Computed values

- orthorhombic Al$_{3}$Co$_{2}$Ir$_{2}$Pt (Pmm2, no. 25): DFT-r2SCAN density of states within about 0.2 eV of the Fermi level 0.435 states/eV per atom, spin polarisation near the Fermi level 1.34 %, largest spin moment on one atom 1.428 μB
- monoclinic AsC$_{2}$SeY$_{4}$ (P2/m, no. 10): PET-MAD-S 1.6 (machine-learned potential) shear modulus (Hill average) 60.00 GPa, Young's modulus (Hill average) 148.0 GPa, Poisson's ratio (Hill average) 0.233, longitudinal speed of sound in a polycrystal 5.611 km/s, transverse speed of sound in a polycrystal 3.309 km/s, elastic Debye temperature 400.8 K
- Rh2O3(II)-type In$_{2}$O$_{3}$, [001], [010] shear strain component = +1.2%: TPSS mean electron effective mass 0.14 m_e; vs measured: unstrained In2O3 (Ia-3): electron mass 0.3 m_e (crystalline)
- half-Heusler PbPtZr: vdW-DF3-opt2 (remark: without LO-TO splitting) highest zone-center phonon frequency 173 cm-1